Si₃Ge₂Sn in P3m1, (112̄0) surface, hydrogen-terminated film, 6.0 Å thick by LDA (remark: doubtful: it includes the strain energy of another functional's geometry) => surface energy γ relative to the bulk crystal and gas-phase H₂ 0.047 J m⁻²
Na₂FeO₄ in Cmcm by PBEsol => largest local magnetic moment (spin contribution) 1.216 Bohr magnetons